First-principles data

Tl2SrO4 (Fd-3m), pair: Sr Tl / a learned potential / lowest two-atom swap energy from a machine-learned potential (MLIP-relaxed cells, no DFT relaxation): 0.29 eV / E(lowest other ordering) − E(crystal) from an ML potential (ML-relaxed cells without DFT relaxation, smallest cells only unless clearly negative in another): 53 meV atom⁻¹
anyuiite (Pb₂Au) / DFT-r2SCAN / compression modulus: 63 GPa
Sr3Mn2Al2As2O5 (I4/mmm) / DFT-r2SCAN / ΔE_f: -2.40 eV/atom
monoclinic RuCrCl₆ (P2/c) / r²SCAN+U (remark: the magnetic order is undecided) / net magnetization: 0.00 μB/atom